According to r2SCAN meta-GGA, rhombohedral CaAl2O(BO3)2 (space group R-3c, #167) has a pressure derivative of the highest mode frequency of 7.2 cm-1/GPa, a γi of the highest-frequency mode of 0.61, a minimum Grüneisen coefficient of vibrational modes with wavenumbers of at least 50 cm-1 of -11.7 and a volumetric elastic modulus of 109 GPa.

According to HSE06 hybrid DFT, Ba(O2)2 (space group P21/c) has a high-frequency dielectric constant of 2.61, a n of 1.62, a birefringence δ of 0.173, a normal-incidence reflectivity from ε∞ of 0.055 and an electronic polarizability αe of 7.08 Å³ per formula unit.